Task: estimate the DFT (PBEsol) result for O8 Ti1 V1 W2 (Cm).
Answer: Ti–neighbour distance averaged over the 5 closest atoms 1.960 Å and W–neighbour distance averaged over the 5 closest atoms 1.942 Å